First-principles data

| compound | symmetry | method | average distance d<sub>avg</sub> from Au to the 8 nearest atoms [Å] |
|---|---|---|---|
| Hf3Ag2AuZn6 | Immm | DFT-PBEsol | 2.733 |
| orthorhombic Al<sub>4</sub>Au<sub>3</sub>Pt<sub>3</sub>Ca<sub>2</sub> | Cmmm, orthorhombic | DFT-r2SCAN | 2.707 |